Simulation summary

* hexagonal Y₂TeSe (P6₃/mmc): r2SCAN+rVV10 nearest neighbours (Y–Se) 2.83 Å, nearest neighbours (Y–Te) 3.12 Å
* monoclinic TmFe₂O₄ (thulium iron oxide) (C2/m): r2SCAN+U net moment without 4f moments 0.00 μB per formula unit
* trigonal KCaCeBr₆ (potassium calcium cerium bromide) (P3̄1c): HSE06 calculated least direct gap 4.83 eV
* Y2AuAl (P4/mmm): r²SCAN absorption of a small sphere in water (400 to 700 nm) 18 μm²/μm³, absorption of a small sphere in water (700 to 1350 nm) 6.8 μm²/μm³
* cubic In₇AlP₈ (indium aluminum phosphide) (F4̄3m): r2SCAN+rVV10 shifted to the HSE06 gap refractive index at long wavelengths 2.97, electronic permittivity 8.83, refractive index at 589 nm 3.35, onset of direct absorption at 1 per μm 1.73 eV, calculated onset above band gap 0.03 eV, onset of direct absorption at 10 per μm 2.88 eV
* tetragonal CoNi₉Ga₂ intermetallic (P4/mmm): r²SCAN log moment slope with log volume 0.71, hydrostatic bulk modulus 207 GPa
* Sc4RuZn3 (P4/mmm): r²SCAN absorption of a small sphere in water (400 to 700 nm) 16 μm²/μm³, absorption of a small sphere in water (700 to 1350 nm) 7.8 μm²/μm³
* Y4SnCBi (Cmcm): r²SCAN (remark: metallic, and in good metals electrons carry most of the heat) bulk over shear modulus 1.73, longitudinal sound speed 4.43 km/s, transverse sound speed 2.53 km/s, mean sound speed 2.81 km/s, Debye temperature 281 K, minimum lattice thermal conductivity 0.59 W/(m K)